Computed values

| Formula | System | Functional | Remark | Result |
|---|---|---|---|---|
| SiF3 adsorbed on Ru/Si-terminated CsCl-type RuSi(110) precovered with 12.3 F per nm² | 0.97 nm² cell | rev-vdW-DF2 | the surface itself rearranges; the layer rearranges into a lower form than its reference; an adsorbed state may be short-lived; the layer has a lower arrangement that the search missed; may include a further rebuilding of the surface | shortest bond from adsorbate Si to surface Ru 2.45 Å; longest F-Si bond length within the adsorbate 1.63 Å |
| adsorbed SiH$_4$ on Me-amd-precovered (3.1 nm⁻²) Ru(0001) | 1.59 nm² cell, Me-amd: N,N'-dimethylacetamidinate | rev-vdW-DF2 | an adsorbed state may be short-lived; it may split as it lands | shortest bond from adsorbate Si to surface Ru 2.34 Å; shortest bond from adsorbate H to surface Ru 1.68 Å; longest Si-H bond length within the adsorbate 1.85 Å |